Crystal  Case  Functional  Remark  Aluminum-27 nuclear quadrupole coupling eQV_zz/h [MHz]  Local spin population from Voronoi analysis [electrons]
theta-Al₂O₃  H interstitial (Hᵢ), charge 0, spin 1/2, about Cs symmetry, nucleus: Al with 6 O at 1.83 to 2.01 Å, 4.29 Å from the atom with the most spin  r2SCAN on HSE06 geometries  this charge is never the stable one  4.03  0.005
wurtzite AlN  N self-interstitial (Nᵢ), charge +2, spin 1/2, about C1 symmetry, nucleus: Al with 4 N at 1.82 to 1.93 Å, 1.93 Å from the atom with the most spin  r2SCAN on HSE06 geometries  -  19.8  0.009